Simulation summary

compound; system; theory; C_Q(⁶⁷Zn) [MHz]; Voronoi atomic spin population ρ [electrons]
ZnO (zinc oxide); substitutional vanadium impurity at the Zn site, charge +1, spin 1, about C3v symmetry, nucleus: Zn with 4 O at 1.95 to 2.04 Å, 3.22 Å from the atom with the most spin, mean of 3 alike; DD-PBE0 on HSE06 geometries; 13.7; 0.002